First-principles data

Crystal; Space group; Case; Method; Result
Y6Zr3N8F2; P-1; (001) surface; r2SCAN+rVV10; E_surf 0.97 J/m2
AgSr₂Li₂AsTe₂; P6₃/mmc; -; a fit to the RPA's screening (on r2SCAN's bands); screening wave vector 1.16 Å⁻¹